First-principles data

* ion-pair dissociation of gaseous Li(OAc) into Li⁺ and OAc⁻ by electron impact: r²SCAN-D4//ωB97X-D3(BJ) (remark: not checked against measurements) thermochemical threshold energy at 0 K 7.30 eV